First-principles data

compound & symmetry & method & remark & ΔE relative to P-1 [meV/atom] \\
\hline
MnZnF$_4$ & Pnc2, No. 30 & PBEsol+U & not the ground state; doubtful: it includes the strain energy of another functional's geometry & -0.09 \\
NCl & F-43m, No. 216 & RPA@r²SCAN & doubtful: it includes the strain energy of another functional's geometry & 2967 \\